Simulation summary

SiN on Mo(321) by rev-vdW-DF2 => smallest bond length between N of the adsorbate and Mo of the surface 1.99 Å, smallest bond length between Si of the adsorbate and Mo of the surface 2.43 Å, nitrogen–silicon bond length in the adsorbate 1.74 Å